Simulation summary

CH2NH2(ads) → CH2(ads) + NH2(ads) on hexagonal MoSi2(10-11) (Si termination)
functional: harmonic transition-state theory on optB88-vdW//rev-vdW-DF2
remark: the same calculation in rev-vdW-DF2 missed its lab check on barriers
lg(k_rev/s⁻¹) at 300 °C, site-normalised, unit coverages: -6.3

reaction SiH4* + Cl* → SiH3* + HCl* on Si-terminated C54-TiSi2(111) precovered with 10.3 Cl per nm², surface cell area 1.36 nm²
functional: harmonic transition-state theory on rev-vdW-DF2
remark: this method missed its lab check on clean surfaces' barriers; the surface itself rearranges; the layer rearranges into a lower form than its reference; an adsorbed state may be short-lived; the layer has a lower arrangement that the search missed; the layer rearranges into a higher form than its reference, and a lower one may exist; may include a further rebuilding of the surface; a lower path may have been missed; only an estimate, as no saddle converged
lg(k_rev/s⁻¹) at 300 °C, site-normalised, unit coverages: -1.3

Langmuir–Hinshelwood step H* + Rh(CH3CH(CH2)CH3)F5* → CH3CH(CH3)CH3* + RhF5* on RhAl(110) (Al/Rh-terminated)
functional: harmonic transition-state theory on RPBE//rev-vdW-DF2
remark: only an estimate, as no saddle converged; a reactant or product has no intact minimum
lg(k_rev/s⁻¹) at 300 °C, site-normalised, unit coverages: -15.8

splitting of chemisorbed SiF2I2 into adsorbed SiFI2 and a fluorine adatom on Si-terminated WSi2(112) with the tetragonal structure
functional: harmonic transition-state theory on optB88-vdW//rev-vdW-DF2
remark: the same calculation in rev-vdW-DF2 missed its lab check on barriers; the surface itself rearranges; a lower path, on which other bonds change too, may exist
lg(k_rev/s⁻¹) at 300 °C, site-normalised, unit coverages: -5.0

reaction Ta(NH3)Cp(CO)2* → TaCp(CO)2* + NH3* on N-terminated ε-TaN(10-11)
functional: harmonic transition-state theory on RPBE//rev-vdW-DF2
remark: the barrier may be far too high, as the path may not begin at the reactant's lowest pose; only an estimate, as no saddle converged
lg(k_rev/s⁻¹) at 300 °C, site-normalised, unit coverages: 2.4

cleavage of adsorbed BH2OC(CF3)(CHC(CF3)(O)) into surface-bound hexafluoroacetylacetonate and BH2 on the (111) face of rhodium, hfac: hexafluoroacetylacetonate
functional: harmonic transition-state theory on RPBE//rev-vdW-DF2
remark: the barrier may be far too high, as the path may not begin at the reactant's lowest pose
lg(k_rev/s⁻¹) at 300 °C, site-normalised, unit coverages: 6.8
log₁₀ of the surface reaction probability per collision from the gas phase at 300 °C: -10.3

the reaction RuOF* → RuO* + F* on Ru(0001) precovered with 23.6 B per nm², 1.02 nm² cell
functional: harmonic transition-state theory on rev-vdW-DF2
remark: this method missed its lab check on clean surfaces' barriers; the surface itself rearranges; the layer rearranges into a lower form than its reference; the layer has a lower arrangement that the search missed; the search may have missed a lower arrangement of the layer; only an estimate, as no saddle converged
lg(k_rev/s⁻¹) at 300 °C, site-normalised, unit coverages: 5.4

the reaction IrH(CO)4* → IrH(CO)3* + CO* on Ir(111)
functional: harmonic transition-state theory on r²SCAN+rVV10//rev-vdW-DF2
remark: the same calculation in rev-vdW-DF2 missed its lab check on barriers; it probably has a faster way to split; no saddle, as the path falls straight to the products; a reactant or product has no intact minimum
lg(k_rev/s⁻¹) at 300 °C, site-normalised, unit coverages: 1.8